DFT results

a-SiO<sub>2</sub> with a surface OH coverage of 4.1 per nm², reaction [C5H9O2]* + MoO2Cl2 → Cl* + [C5H9O2]MoO2Cl at a full inhibitor layer of pivalic acid (bound by tBuCOOH + OH* → C5H9O2* + H2O; 2.8 per nm²), less one molecule per cell,, lateral cell area 1.45 nm², under 10 Pa of gas | transition-state theory on r2SCAN+rVV10 (remark: not checked against measurements; one patch of a glass that a learned potential made; the slab has a lower form; with estimated vibrations) | log10 of the first-order pre-exponential factor for reaction of the adsorbed species in s⁻¹ at 400 °C: 13.2 | log10[k(400 °C)/s⁻¹] for the adsorbed precursor state reacting: 0.5
bare Ru(0001), reaction [C5H6O2]H* + Ru(EtCp)(dmpd) → [C5H6O2]Ru(EtCp)* + Hdmpd (Ru(EtCp)(dmpd) = (2,4-dimethylpentadienyl)(ethylcyclopentadienyl)ruthenium) at a full inhibitor layer of acetylacetone (enol) (bound by Hacac → C5H7O2* + ½ H2; 2.5 per nm²), less one molecule per cell,, 1.57 nm² cell, gas at 10 Pa | transition-state theory on r2SCAN+rVV10 (remark: not checked against measurements; with estimated vibrations) | log10 of the first-order pre-exponential factor for reaction of the adsorbed species in s⁻¹ at 250 °C: 14.0 | log10[k(250 °C)/s⁻¹] for the adsorbed precursor state reacting: -7.9